DFT results

Formula & Symmetry & System & Functional & Remark & Result \\
\hline
rutile SnO$_2$ & #136 & point defect Al$_{\mathrm{Sn}}$, charge +1, spin 1, about C1 symmetry, nucleus: Sn with 6 O at 2.06 to 2.09 Å, 3.68 Å from the atom with the most spin & r2SCAN on HSE06 geometries & - & atomic spin population (Voronoi partitioning) -0.002 electrons \\
As1 Ga1 & #216 & interstitial Zn at the core of the 90° Shockley partial dislocation with As core atoms, Burgers vector 1/6⟨112⟩, line along ⟨110⟩, glide plane (111), core structure: glide set, with the double-period reconstruction, one defect per 16.0 Å of line & DFT (r2SCAN) & - & shortest interatomic distance from Zn in the bulk crystal (charge state +2) 2.51 Å; Löwdin charge of Zn in the bulk, charge state +2 1.40 e \\
Li1 Ni2 Si1 & #225 & averaged over orientations, single crystal with fully diffuse surfaces & PBEsol + a Boltzmann size-effect model & not checked against measurements; its bulk resistivity comes from a calculation that missed its lab check & thin-film resistivity at 295 K and 5 nm thickness 12.5 μΩ-cm; thin-film resistivity at 295 K and 10 nm thickness 9.42 μΩ-cm; thin-film resistivity at 295 K and 20 nm thickness 7.71 μΩ-cm; thin-film resistivity at 295 K and 50 nm thickness 6.61 μΩ-cm \\
gaseous MoF & - & name: molybdenum monofluoride & binary-encounter-Bethe (BEB) theory on Hartree-Fock orbitals with an ωB97M-V threshold & not checked against measurements; Hartree-Fock's electronic state may differ from DFT's & maximum total electron-impact ionization cross section 6.17 Å²; electron ionization (EI) cross-section peak energy 80 eV \\
bilayer of a-ZrO$_2$ on top of a-Al$_2$O$_3$ & - & Zr atom (bonded to 7 O at 2.05 to 2.39 Å; 4.7 Å into the amorphous ZrO2 from the interface) in a stack & hybrid DFT (HSE06) & one small model of the interface & zirconium partial atomic charge (IAO scheme, ground state) 1.61 e \\
metathesis reaction Zn(CH$_3$)$_2$ + AlH$_3$ → ZnH(CH$_3$) + AlH$_2$(CH$_3$) in the gas phase & - & - & PW6B95-D3(BJ)//ωB97X-D3(BJ) & not checked against measurements & ΔH of reaction at 298 K -16.7 kJ/mol \\
Al1 N1 & - & Si$_{\mathrm{Al}}$-C$_{\mathrm{N}}$ complex, charge 0, atom: Al with 3 N at 1.90 to 1.91 Å and 1 C at 1.93 Å, 1.9 Å from the defect & r2SCAN ΔSCF & such values missed their lab check, which had only other elements & E$_B$(Al 2p) − E$_B$(Al 2p, perfect crystal) -0.61 eV; initial-state contribution to the Al 2p core-level shift relative to the perfect crystal -0.49 eV; screening contribution to the Al 2p binding-energy shift with respect to the pristine crystal -0.12 eV \\
Al1 Ru1 & #221 & Pd diffusing by the vacancy mechanism, on Ru's site, paired with a vacancy of Ru, rich limits set by the pure elements or spontaneous vacancies, ignoring other compounds & DFT (r2SCAN) & this method missed its lab check; diffusion in real samples may be far faster & diffusion activation energy at the equilibrium vacancy concentration under Ru-rich conditions 3.92 eV; diffusion activation energy at the equilibrium vacancy concentration under Al-rich conditions 2.50 eV \\